Simulation summary

the study of adsorption in HSE06+D4 (starting from r2SCAN's structures) predicts that the (001) surface of SrCa4O5 (I4/m) has a fluorine adsorption energy E_ads at the HSE06-D4 level of 0.95 eV.

the study of adsorption in HSE06+D4 (starting from r2SCAN's structures) gives the (001) facet of t-zirconium dioxide (slab: large) a fluorine adsorption energy E_ads at the HSE06-D4 level of 1.36 eV.

the study of adsorption in HSE06+D4 (starting from r2SCAN's structures) predicts that the (100) facet of ScGaAl2O6 (P2_1/m) has a fluorine adsorption energy E_ads at the HSE06-D4 level of 2.29 eV.